DFT results

Within DFT (r2SCAN), tetragonal TaPd₂Zn in P4/mmm, tetragonal is found to have a unscreened plasma energy of free electrons of 5.90 eV, a least unscreened plasma energy over polarisations of 5.75 eV, a lowest plasmon of 12.44 eV, a plasmonic quality −ε1/ε2 at 633 nm of 0.38, a sunlight absorbed by an opaque piece of 37 % and a daylight through a 10 nm film of 26 %.

Within DFT (r2SCAN), tetragonal Ca₅In₂Sn in I4/mcm, tetragonal is found to have a unscreened plasma energy of free electrons of 2.13 eV, a least unscreened plasma energy over polarisations of 1.96 eV, a lowest plasmon of 10.72 eV, a plasmonic quality −ε1/ε2 at 633 nm of 0.12, a sunlight absorbed by an opaque piece of 47 % and a daylight through a 10 nm film of 31 %.

Within DFT (r2SCAN), orthorhombic Rh₄PtGa in Cmmm, orthorhombic is found to have a unscreened plasma energy of free electrons of 4.92 eV, a least unscreened plasma energy over polarisations of 3.88 eV, a lowest plasmon of 21.87 eV, a plasmonic quality −ε1/ε2 at 633 nm of 0.69, a sunlight absorbed by an opaque piece of 26 % and a daylight through a 10 nm film of 14 %.

tetragonal Zr₂NiPtCu₂In₂ in P4̄m2, tetragonal was studied in DFT (r2SCAN), where its unscreened plasma energy of free electrons equals 3.21 eV, its lowest plasmon equals 13.81 eV, its sunlight absorbed by an opaque piece equals 49 %, its daylight through a 10 nm film equals 30 %, its width of hyperbolic range equals 0.00 eV and its mean interband ε2 from 800 to 2500 nm equals 27.

Within DFT (r2SCAN), tetragonal Zr₃FeRh₂ in P4/mmm, tetragonal is found to have a unscreened plasma energy of free electrons of 5.01 eV, a least unscreened plasma energy over polarisations of 4.09 eV, a lowest plasmon of 12.04 eV, a plasmonic quality −ε1/ε2 at 633 nm of 0.02, a sunlight absorbed by an opaque piece of 42 % and a daylight through a 10 nm film of 27 %.

Within DFT (r2SCAN), tetragonal SrRu₂BP in I4mm, tetragonal is found to have a unscreened plasma energy of free electrons of 2.62 eV, a least unscreened plasma energy over polarisations of 1.56 eV, a lowest plasmon of 16.36 eV, a sunlight absorbed by an opaque piece of 56 %, a daylight through a 10 nm film of 35 % and a width of hyperbolic range of 0.00 eV.

Within DFT (r2SCAN), tetragonal Ca₂YCu in P4mm, tetragonal is found to have a unscreened plasma energy of free electrons of 2.93 eV, a least unscreened plasma energy over polarisations of 2.85 eV, a lowest plasmon of 10.33 eV, a plasmonic quality −ε1/ε2 at 633 nm of 0.91, a sunlight absorbed by an opaque piece of 39 % and a daylight through a 10 nm film of 48 %.

cubic MnCoNiIn in F4̄3m, cubic was studied in DFT (r2SCAN), where its unscreened plasma energy of free electrons equals 5.93 eV, its lowest plasmon equals 13.88 eV, its plasmonic quality −ε1/ε2 at 633 nm equals 0.18, its sunlight absorbed by an opaque piece equals 44 %, its daylight through a 10 nm film equals 30 % and its mean interband ε2 from 800 to 2500 nm equals 6.8.

Within DFT (r2SCAN), orthorhombic Ca₂Ir₅Ga₄ in Fmmm, orthorhombic is found to have a unscreened plasma energy of free electrons of 3.22 eV, a least unscreened plasma energy over polarisations of 1.87 eV, a lowest plasmon of 14.04 eV, a plasmonic quality −ε1/ε2 at 633 nm of 0.49, a sunlight absorbed by an opaque piece of 40 % and a daylight through a 10 nm film of 35 %.

tetragonal Ni₇AlSn₂As₂ in I4/mmm, tetragonal was studied in DFT (r2SCAN), where its unscreened plasma energy of free electrons equals 4.21 eV, its least unscreened plasma energy over polarisations equals 2.79 eV, its lowest plasmon equals 17.43 eV, its plasmonic quality −ε1/ε2 at 633 nm equals 0.35, its sunlight absorbed by an opaque piece equals 35 % and its daylight through a 10 nm film equals 21 %.

Within DFT (r2SCAN), tetragonal YAl₈ in I4/mmm, tetragonal is found to have a unscreened plasma energy of free electrons of 6.31 eV, a lowest plasmon of 15.23 eV, a plasmonic quality −ε1/ε2 at 633 nm of 0.76, a sunlight absorbed by an opaque piece of 20 %, a daylight through a 10 nm film of 9 % and a width of hyperbolic range of 0.00 eV.

orthorhombic Sr₂AgAu in Pmc2₁, orthorhombic was studied in DFT (r2SCAN), where its unscreened plasma energy of free electrons equals 3.53 eV, its least unscreened plasma energy over polarisations equals 2.97 eV, its lowest plasmon equals 7.83 eV, its plasmonic quality −ε1/ε2 at 633 nm equals 0.70, its sunlight absorbed by an opaque piece equals 37 % and its daylight through a 10 nm film equals 47 %.